SevenNet-0 (machine-learned potential) predicts that WPtNi [Imm2] (+2.4% shear strain between [001] and [100]) has an energy relative to the unstrained cell of 0.566 meV/atom and a shear stress of 0.562 GPa.
DFT-LDA predicts that GaAlNP [Pmm2] (-1% biaxial strain in the (001) plane) has an energy relative to the unstrained cell of 1.722 meV/atom and a mean in-plane stress, positive in tension of -1.787 GPa.